First-principles data

Crystal & Space group & System & Theory & V/N [Å3/atom] \\
\hline
chalcopyrite magnesium germanium diphosphide & - & - & r2SCAN meta-GGA & 22 \\
V4SiSe4S4 & F-43m, cubic & no spin & r2SCAN+rVV10 & 18 \\